DFT results

formula; space group; case; method; bulk modulus [GPa]
As1 Ca1 Hg1; C2/m, #12; -; SevenNet-l3i5+D3(BJ) (machine-learned potential); 47
Ag1 Al2 Se4; P4̄2m, #111; using the AgAl₂Te₄ cell parameters; HSE06; 11
Ba1 Pb1 Sr1; P4/nmm, #129; -; PET-OMat-S (machine-learned potential); 19
As1 Ba2 Cd2 F2 Sb1; P4mm, #99; -; PET-MAD-S 1.6 (machine-learned potential); 44
delta-AuSn; P6₃/mmc, #194; -; HSE06; 82
ordered Ga₀.₅Al₀.₅Ni; Fm3̄m, #225; -; PBEsol; 175
Al1 B2 O6 Sr1; R3̄, #148; -; MACE-MPA-0 (machine-learned potential); 97
As4 B5 Sb1; R3m, #160; -; SevenNet-l3i5 (machine-learned potential); 115